transition-state theory on r²SCAN+rVV10 predicts that the reaction O-H* + Hf(NMe2)4 → O-Hf(NMe2)3* + HNMe2 (Hf(NMe2)4 = tetrakis(dimethylamido)hafnium) at a full inhibitor layer of bis(dimethylamino)dimethylsilane (bound by SiMe2(NMe2)2 + H* → SiC4H12N* + C2H7N; 2.1 per nm²) on amorphous SiO2 with 4.1 OH per nm² (1.45 nm² cell, gas at 10 Pa) (remark: not checked against measurements; one patch of a glass that a learned potential made; the slab has a lower form; with estimated vibrations) has a log10 of the rate constant of desorption of the gaseous product in s⁻¹ (250 °C) of 11.6 and a log10 of the reaction probability per collision (250 °C) of -6.2.
transition-state theory on r²SCAN+rVV10 predicts that the reaction O-H* + HfCl4 → O-HfCl3* + HCl at a full inhibitor layer of acetylacetone (enol) (bound by Hacac + OH* → C5H7O2* + H2O; 2.0 per nm²) on amorphous TiO2 with 4.1 OH/nm² (1.46 nm² supercell, gas pressure 10 Pa) (remark: not checked against measurements; one patch of a glass that a learned potential made; with estimated vibrations) has a log10 of the rate constant of desorption of the gaseous product in s⁻¹ (250 °C) of 11.7 and a log10 of the reaction probability per collision (250 °C) of 0.0.